{"compound": "clean (110) surface of tungsten", "system": "reaction Hf(NMe2)4 → C8H23HfN4* + H* (by C-H scission; Hf(NMe2)4 = tetrakis(dimethylamido)hafnium) at a full inhibitor layer of 1-octanethiol (bound by OctSH → C8H17S* + ½ H2; 6.1 per nm²), less one molecule per cell,, supercell area 1.48 nm², p_gas = 10 Pa", "method": "transition-state theory on rev-vdW-DF2//r²SCAN+rVV10", "remark": "not checked against measurements; from a constrained structure, not a true saddle; the final products' energy is unknown; the inhibitors move aside, over an unknown barrier; with estimated vibrations", "lg(r_net / s⁻¹) per site, competing pathways excluded, T = 150 °C": -65.5, "lg(r_net / s⁻¹) per site, competing pathways excluded, T = 250 °C": -54.3, "lg(r_net / s⁻¹) per site, competing pathways excluded, T = 350 °C": -46.6}
{"compound": "amorphous HfO2 with 6.7 OH per nm²", "system": "reaction [C5H7O2]* + Hf(MeCp)2Me2 → Me* + [C5H7O2]Hf(MeCp)2Me* (Hf(MeCp)2Me2 = dimethylbis(methylcyclopentadienyl)hafnium) at a full inhibitor layer of acetylacetone (enol) (bound by Hacac + OH* → C5H7O2* + H2O; 3.3 per nm²), 1.19 nm² cell, gas at 10 Pa", "method": "transition-state theory on rev-vdW-DF2//r²SCAN+rVV10", "remark": "not checked against measurements; from a constrained structure, not a true saddle; one patch of a glass that a learned potential made; the final products' energy is unknown; with estimated vibrations", "lg(r_net / s⁻¹) per site, competing pathways excluded, T = 150 °C": -32.1, "lg(r_net / s⁻¹) per site, competing pathways excluded, T = 250 °C": -26.6, "lg(r_net / s⁻¹) per site, competing pathways excluded, T = 350 °C": -22.8}
{"compound": "TiN(111), with a full layer of O in the places of the next N, and H on one O in three, carrying the product of O-H* + Ru(EtCp)(NC4H4) → O-Ru(EtCp)* + pyrrole", "system": "reaction Ru(EtCp)* + H2 → RuH* + EtCpH, slab cell with a surface area of 0.93 nm²", "method": "optB88-vdW//r²SCAN+rVV10", "remark": "not checked against measurements; the precursor's own reaction is doubtful", "reaction energy from the separated reactants to the separated products [eV]": 2.74}
{"compound": "clean (110) surface of molybdenum", "system": "reaction Hf(MeCp)2Me2 → Hf(MeCp)Me2* + MeCp* (Hf(MeCp)2Me2 = dimethylbis(methylcyclopentadienyl)hafnium), slab cell with a surface area of 1.12 nm²", "method": "optB88-vdW//r²SCAN+rVV10", "remark": "r2SCAN+rVV10 missed its lab check on barriers; a higher saddle may lie on the way; crowded by its periodic images; the saddle covers only part of the step; the saddle may be that of another motion", "TS energy relative to separated reactants [eV]": -1.77, "largest step barrier relative to a minimum on the path [eV]": 0.12}